Calculations on the PdNi₂(1 0 0) surface (space group Immm) (4.0 Å film) with DFT (PBE) yield an avg. NN distance r_NN of 2.435 Å, a film thickness measured between the outermost atomic centers of 2.723 Å and a minimum nearest-neighbour distance of 2.323 Å. With PBE+D3(BJ), we obtain for a sheet of TiGePTe2 (space group R3m) (1 layer) an avg. NN distance r_NN of 2.653 Å, an out-of-plane distance between the outermost atoms of 6.855 Å and a unit-cell parameter a of 3.588 Å.